DFT results

When the Ir2P/ZnO(000-1) interface is calculated with r²SCAN, the interface energy is 1.14 J/m².
When MgGa2 on 6H-SiC(000-1) is calculated with r²SCAN, the interface energy is 1.36 J/m².